Calculated properties

tetragonal Co4AgRu5 (P4/mmm) by DFT-PBEsol → density 11.36 g cm⁻³, mean distance to the closest neighbouring atom 2.524 Å, lattice parameter a 2.590 Å, cell length c 18.50 Å, mean distance between the Ru site and its first-shell neighbors 2.540 Å
rhombohedral Sr3Ga2O6 (R-3c) by DFT-r2SCAN → density 4.827 g cm⁻³, mean distance to the closest neighbouring atom 1.974 Å, lattice parameter a 9.872 Å, cell length c 12.19 Å, average nearest-neighbor distance at the 3-coordinate Ga site 1.782 Å